Computed values

formula  space group  case  method  remark  result
Ba4Bi3  I-43d  biaxially strained by +0.75% in the (111) plane  PW91  doubtful  density of states within about 0.4 eV of the Fermi energy 0.611 states/eV per atom
TiTa8AlC6  P-6m2  biaxially strained by -1.2% in the (0001) plane  DFT-PBEsol  -  density of states within about 0.4 eV of the Fermi energy 0.441 states/eV per atom; spin polarisation near the Fermi level 3.04 %; maximum site-projected spin moment 0.266 μB; total energy per atom referenced to zero strain 6.319 meV/atom; half-trace of the in-plane stress tensor (compression negative) -6.706 GPa
Pt4Ni2CuAgAl8  Imm2  biaxially strained by +2% in the (001) plane  DFT-PBE  -  density of states within about 0.4 eV of the Fermi energy 0.294 states/eV per atom; half-trace of the in-plane stress tensor (compression negative) 2.451 GPa
HfV4S5Se5  P3m1  -  rSCAN  -  density of states within about 0.4 eV of the Fermi energy 0.480 states/eV per atom; spin polarisation near the Fermi level 71.65 %; maximum site-projected spin moment 1.278 μB
Au3PdCu4Sn4  Amm2  -1.5% axial strain in the [100] direction  DFT-PBE  -  density of states within about 0.4 eV of the Fermi energy 0.321 states/eV per atom; σ_uniaxial (tensile > 0) -1.835 GPa
Ta6Cr7  R-3m  in the W6Cr7 lattice  DFT (LDA)  -  density of states within about 0.4 eV of the Fermi energy 0.879 states/eV per atom
La3TiAl2O9  Cmmm  +1.6% biaxial strain in the (001) plane  DFT-PBEsol  -  density of states within about 0.4 eV of the Fermi energy 0.257 states/eV per atom; spin polarisation near the Fermi level 35.56 %; maximum site-projected spin moment 0.627 μB; total energy per atom referenced to zero strain 6.070 meV/atom; half-trace of the in-plane stress tensor (compression negative) 5.551 GPa
Ge4WSnO8  P2/m  -  LAK  -  density of states within about 0.4 eV of the Fermi energy 0.174 states/eV per atom
Fe2PtNi  Pmm2  -  PW91  -  density of states within about 0.4 eV of the Fermi energy 0.846 states/eV per atom; spin polarisation near the Fermi level -32.89 %; maximum site-projected spin moment 2.798 μB
MoReS4  P-3m1  -  SCAN  -  density of states within about 0.4 eV of the Fermi energy 0.427 states/eV per atom
Hf2Ta3O10  C2/m  in the Hf2Zr3O10 lattice  DFT-PBEsol  doubtful  density of states within about 0.4 eV of the Fermi energy 0.522 states/eV per atom
PbRuO3  Imma  -  DFT-PBE  -  density of states within about 0.4 eV of the Fermi energy 0.626 states/eV per atom; spin polarisation near the Fermi level -19.87 %; maximum site-projected spin moment 0.847 μB
Ba2FeNbO6  P4/mmm  ordering with P4/mmm symmetry, 33% of pairs unlike  DFT-PBEsol  not the ground state  density of states within about 0.4 eV of the Fermi energy 0.230 states/eV per atom; spin polarisation near the Fermi level -36.63 %; maximum site-projected spin moment 3.311 μB
Zn3Al2Ge3N8  Cmm2  -  PBE+D3  doubtful  density of states within about 0.4 eV of the Fermi energy 0.025 states/eV per atom
NaYIr5Ag5  Cmm2  -  DFT-PBE  -  density of states within about 0.4 eV of the Fermi energy 0.627 states/eV per atom
ordered Zr1.5Ti0.5N  Imma  Ima2 configuration  PW91  -  density of states within about 0.4 eV of the Fermi energy 0.538 states/eV per atom